DFT-r2SCAN run on BaH4P2O8 (space group Pccn) finished: bulk over shear modulus = 2.17, longitudinal sound speed = 4.43 km/s, transverse sound speed = 2.37 km/s, mean sound speed = 2.64 km/s, Debye temperature = 349 K, minimum lattice thermal conductivity = 1.0 W/(m K)
DFT-r2SCAN run on Al2GaZnCa (space group I4mm) finished: states at the Fermi level = 0.19 per eV per atom
r2SCAN+rVV10 run on AgRbCsAs (space group P21/m) finished: nearest neighbours (Ag–As) = 2.53 Å, nearest neighbours (Rb–As) = 3.56 Å, nearest neighbours (Cs–Rb) = 3.66 Å
r2SCAN+rVV10 shifted to the HSE06 gap run on ScSe2Br2 (space group P-1) finished: computed onset above band gap = 0.17 eV, onset of direct absorption at 10 per μm = 2.10 eV, direct absorption at 589 nm = 11 per μm, efficiency of an ideal solar cell 0.5 μm thick by direct absorption = 16.0 %
r2SCAN+rVV10 run on TaBS (space group R-3m) finished: volume = 14.0 Å³/atom
r2SCAN+rVV10 run on Y2K2TeS6 (space group C2/m) finished: electron density of states mass = 4.2 m_e, effective density of conduction states at 300 K = 2.2e+20 per cm³, distance to the next conduction band = 0.07 eV, hole mass = 1.7 m_e, hole density of states mass = 4.9 m_e, effective density of valence states at 300 K = 2.8e+20 per cm³
DFT-r2SCAN run on RuFe3Hf2 (space group P63/mmc) finished: reflectance (450 nm) = 56 %, reflectance (550 nm) = 58 %, reflectance (633 nm) = 60 %, reflectance (650 nm) = 61 %
DFT-r2SCAN run on CuSc2Si (space group P21/m) finished: elastic constant (C11) = 182 GPa, elastic constant (C12) = 56.9 GPa, elastic constant (C13) = 61.2 GPa, elastic constant (C22) = 187 GPa, elastic constant (C23) = 74.1 GPa, elastic constant (C33) = 129 GPa
DFT-r2SCAN run on ZnPd2Mg (space group P4/mmm) finished: mean interband ε2 from 800 to 2500 nm = 25
DFT-r2SCAN run on Au9PdMn2 (space group P4/mmm) finished: states at the Fermi level = 0.33 per eV per atom
DFT-r2SCAN run on PrRuGe (space group P4/nmm) finished: plasma frequency = 3.25 eV, rms Fermi velocity = 3.45 ×10⁵ m/s, resistivity times mean free path = 16.9 ×10⁻¹⁶ Ω m², lowest plasma frequency = 3.14 eV, highest plasma frequency = 3.46 eV, resistivity times mean free path along best axis = 15.6 ×10⁻¹⁶ Ω m²
DFT-r2SCAN run on Zn9AuRu2 (space group P4/mmm) finished: resistivity times mean free path along worst axis = 21.2 ×10⁻¹⁶ Ω m²
r2SCAN+rVV10 run on AuYSrTeSe2 (space group Cmcm) finished: mean Bader basin volume (Sr) = 19.8 Å³, mean Bader basin volume (Y) = 15.4 Å³, mean Bader basin volume (Au) = 24.1 Å³, mean Bader basin volume (Te) = 37.0 Å³, mean Bader basin volume (Se) = 33.9 Å³
DFT-r2SCAN run on InAu7Ge2 (space group I4/mmm) finished: electrons per atom (filled shells, Ge 4s) = 1.6, band centre from the Fermi level (filled shells, Ge 4s) = -8.99 eV, electrons per atom (filled shells, Ge 4p) = 3.1, band centre from the Fermi level (filled shells, Ge 4p) = -4.28 eV
DFT-r2SCAN run on In2Ir12Si7 (space group P-6) finished: interband ε2 (3 eV) = 18, interband ε2 (5 eV) = 9.9
DFT-r2SCAN run on Y3RhIrPtZn3 (space group P-6) finished: volume = 19.1 Å³/atom
DFT-r2SCAN run on CaVGe3 (space group P63/mmc) finished: states at the Fermi level per eV per atom of its element (Ca 3d) = 0.10, states at the Fermi level per eV per atom of its element (V 3d) = 1.16, states at the Fermi level per eV per atom of its element (Ge 4s) = 0.020, states at the Fermi level per eV per atom of its element (Ge 4p) = 0.16
DFT-r2SCAN run on Cr2LuCsO8 (space group P-3m1) finished: electron effective mass = 2.00 m_e
r2SCAN+rVV10 run on Hg3HfO2F6 (space group R-3m) finished: distance to the next valence band = 0.78 eV
DFT-r2SCAN run on K2PuAs2O6 (space group C2/m) finished: effective density of valence states at 300 K = 4.9e+20 per cm³, distance to the next valence band of its spin = 0.00 eV, distance to the valence top of the other spin = 0.70 eV
DFT-r2SCAN run on Ti4Ta4W3 (space group C2/m) finished: bulk modulus = 186 GPa
DFT-r2SCAN run on La2NiGa2 (space group C2/m) finished: elastic constant (C11) = 99.0 GPa, elastic constant (C12) = 50.2 GPa, elastic constant (C13) = 40.0 GPa, elastic constant (C22) = 62.5 GPa, elastic constant (C23) = 53.5 GPa, elastic constant (C33) = 98.8 GPa
DFT-r2SCAN run on PuNi3-type Ir3Nd finished: mean Bader basin volume (Nd) = 17.5 Å³, mean Bader basin volume (Ir) = 18.4 Å³
DFT-r2SCAN run on Hg7P6Br4 (space group P21/c) finished: mean Bader basin volume (Hg) = 25.9 Å³, mean Bader basin volume (P) = 20.4 Å³, mean Bader basin volume (Br) = 34.1 Å³
r2SCAN+SOC run on CdSiTeO6 (space group P-31c) finished: valence spin splitting = 0.00 meV, valence spin splitting coefficient α = 0.00 eV Å, conduction spin splitting = 0.00 meV, conduction spin splitting coefficient α = 0.00 eV Å
DFT-r2SCAN run on Y6O (space group Pnma) finished: nearest neighbours (Y–O) = 2.40 Å
DFT-r2SCAN run on ZnNiCa4 (space group C2/c) finished: density = 2.69 g/cm³
r2SCAN+rVV10 run on NbTlOCl4 (space group C2) finished: field gradient Vzz (Tl) = -2.46 ×10²¹ V/m², field gradient's asymmetry (Tl) = 0.77, field gradient Vzz (Nb) = -12.5 ×10²¹ V/m², field gradient's asymmetry (Nb) = 0.14, quadrupole coupling size (Nb) = 96.4 MHz, highest NQR line (Nb) = 16.0 MHz
DFT-r2SCAN run on InPd3La2Si4 (space group P-4m2) finished: mean Bader basin volume (La) = 21.2 Å³, mean Bader basin volume (Pd) = 20.7 Å³, mean Bader basin volume (In) = 19.3 Å³, mean Bader basin volume (Si) = 17.0 Å³
r2SCAN+U run on PuNiAcO6 (space group P312) finished: energy above hull = 10 meV/atom, density = 7.78 g/cm³, formation energy with spin-orbit coupling = -2.694 eV/atom
DFT-r2SCAN run on OsRuEuP2 (space group I-4m2) finished: formation energy = -0.94 eV/atom
DFT-r2SCAN run on Pd4NiMn3 (space group Fmmm) finished: elastic constant (C11) = 237 GPa, elastic constant (C12) = 134 GPa, elastic constant (C13) = 69.4 GPa, elastic constant (C22) = 203 GPa, elastic constant (C23) = 130 GPa, elastic constant (C33) = 240 GPa